HSE06 hybrid DFT predicts that Pd2Ge2SeS [P21] has a calculated band gap of 0.17 eV.
r2SCAN meta-GGA gives Cd5STe4 [Imm2] a calculated band gap of 0.96 eV.
HSE06 hybrid DFT gives Zr4PtAg [P4/mmm] a calculated band gap of 0.00 eV.
HSE06 hybrid DFT predicts that a (11-20)-oriented surface of Ag1 Al2 Au2 La1 [P-3m1, no. 164] (11.0 Å thick) has a calculated band gap of 0.00 eV.